Calculated properties

DFT-LDA run on Bi2Sb2SeTe5 [C2/m], Pb substituting for Bi, 1 in 6 (remark: doubtful: it includes the strain energy of another functional's geometry) finished: substitution energy E_sub = 0.07 eV
PBEsol+DMFT run on VMoO5 [P4/n] finished: long-time d-shell moment in the paramagnet (maximum over sites) = 0.946 μB, max. instantaneous d moment = 1.611 μB
HSE06 hybrid DFT run on tetragonal rutile vanadium dioxide, point defect Cd_{V}, 1 in 8 (remark: doubtful: the average over energy may be far from the value at the Fermi level itself, and can even change the other way) finished: mean density of states in a window of roughly ±0.4 eV centred on E_F = 0.043 states/eV per atom
vdW-DF-cx run on MgPtAs (110) [No. 216], 6.4 Å film (remark: doubtful: it includes the strain energy of another functional's geometry) finished: γ_surf = 1.14 J m-2
optB88-vdW run on TaWMo2Se8 [Cm] finished: mean density of states in a window of roughly ±0.4 eV centred on E_F = 0.325 states/eV per atom
HISS run on ScZr₂Zn₅ (100) [No. 139], 4.4 Å film finished: work function φ = 3.94 eV
r2SCAN meta-GGA run on chalcopyrite CuAlS2 [I-42d], Hg substituting for Cu, 25% Hg finished: lattice parameter a = 5.473 Å, cell length c = 10.52 Å, average bond length at the dopant site (4 nearest neighbors) = 2.679 Å, relative change in volume per atom = 7.280 %
PBEsol+SOC run on Si2C [I-4m2], Bi substituting for Si (next to 4 C), 1 in 20 finished: substitution energy E_sub = 4.19 eV